OsBrCl4 in P-1
functional: r2SCAN+rVV10
shortest Os–Cl distance: 2.24 angstrom
shortest Os–Br distance: 2.37 angstrom

lithium uranate in Pnma
functional: r²SCAN
shortest Li–O distance: 1.89 angstrom
shortest U–O distance: 1.91 angstrom

Cs3K2PuF9 in P-3m1
functional: r2SCAN+U
shortest Pu–F distance: 2.16 angstrom
shortest K–F distance: 2.52 angstrom
shortest Cs–F distance: 2.86 angstrom

Mg5Rh4Au in P4/mmm
functional: r²SCAN
shortest Mg–Rh distance: 2.64 angstrom
shortest Mg–Au distance: 2.80 angstrom

EuAg2SiSe4 in I222
functional: r2SCAN+rVV10
shortest Si–Se distance: 2.28 angstrom
shortest Ag–Se distance: 2.61 angstrom
shortest Eu–Se distance: 3.20 angstrom

Mn2ScS4 in P41
functional: r²SCAN
shortest Mn–S distance: 2.36 angstrom
shortest Sc–S distance: 2.53 angstrom

ZrPdAl2 in P4/mmm
functional: r²SCAN
shortest Pd–Al distance: 2.63 angstrom
shortest Zr–Al distance: 2.98 angstrom

Bi25GaO39 in P1
functional: r²SCAN
shortest Ga–O distance: 1.85 angstrom
shortest Bi–O distance: 2.06 angstrom

Er2Mo3O10(SeO3)2·H2O in P21/m
functional: r²SCAN
shortest H–O distance: 0.98 angstrom
shortest Se–O distance: 1.68 angstrom
shortest Mo–O distance: 1.73 angstrom
shortest Er–O distance: 2.14 angstrom

NaAmPO4 in P3m1
functional: r²SCAN
shortest P–O distance: 1.52 angstrom
shortest Na–O distance: 2.20 angstrom
shortest Am–O distance: 2.42 angstrom

YCo2In5 in Immm
functional: r²SCAN
shortest Co–In distance: 2.57 angstrom
shortest Y–Co distance: 3.30 angstrom

Ba2SrCa in Immm
functional: r²SCAN
shortest Sr–Ca distance: 4.17 angstrom
shortest Ba–Ca distance: 4.18 angstrom

Li2MgHgI6 in R3
functional: r2SCAN+rVV10
shortest Hg–I distance: 2.75 angstrom
shortest Li–I distance: 2.78 angstrom
shortest Mg–I distance: 2.81 angstrom

CaAuInAl in Cmc21
functional: r²SCAN
shortest Au–Al distance: 2.70 angstrom
shortest Au–In distance: 2.79 angstrom
shortest Ca–Au distance: 3.04 angstrom

CsCrVI6 in P312
functional: r2SCAN+U+rVV10
shortest Cr–I distance: 2.76 angstrom
shortest V–I distance: 2.84 angstrom
shortest Cs–I distance: 3.78 angstrom

Cr4Ni in Fmmm
functional: r²SCAN
shortest Cr–Ni distance: 2.46 angstrom
smallest chromium–chromium separation d_min: 2.53 angstrom

Pd5Se in C2/m
functional: r²SCAN
shortest Pd–Se distance: 2.46 angstrom

Ca2Rh3CuAs4 in P-4m2
functional: r²SCAN
shortest Rh–As distance: 2.44 angstrom
shortest Cu–As distance: 2.50 angstrom
shortest Ca–As distance: 3.24 angstrom

Sc2MgHfN in P4/mmm
functional: r²SCAN
shortest Hf–N distance: 2.23 angstrom
shortest Sc–N distance: 2.25 angstrom
shortest Sc–Mg distance: 3.16 angstrom

ordered RbYbSb0.5P0.5 in P4mm
functional: r2SCAN+rVV10
shortest Yb–P distance: 2.86 angstrom
shortest Yb–Sb distance: 3.10 angstrom
shortest Rb–Sb distance: 3.57 angstrom
shortest Rb–P distance: 3.69 angstrom

La6SbAs3Te2 in C2/m
functional: r2SCAN+rVV10
shortest La–As distance: 3.05 angstrom
shortest La–Sb distance: 3.23 angstrom
shortest La–Te distance: 3.27 angstrom

LaRh6Bi4 in P-6m2
functional: r²SCAN
shortest Rh–Bi distance: 2.65 angstrom
shortest La–Bi distance: 3.32 angstrom

Ba4RhAu in P21/c
functional: r²SCAN
shortest Ba–Rh distance: 3.01 angstrom
shortest Ba–Au distance: 3.25 angstrom

NbRhIrZn in I-4m2
functional: r²SCAN
shortest Nb–Ir distance: 2.70 angstrom
shortest Nb–Rh distance: 2.70 angstrom
shortest Rh–Zn distance: 2.70 angstrom